First-principles data

Q: What does HISS give for PoCl (C2/m) (+2.25% (001) biaxial strain)?
A: The calculated smallest direct gap is 1.208 eV.

Task: estimate the HSE result for rock-salt GeTe.
Answer: calculated smallest direct gap 0.478 eV